First-principles data

hafnium cobalt silicide HfCoSi (space group I4/mmm) | mBEEF | calculated electronic band gap 0.00 eV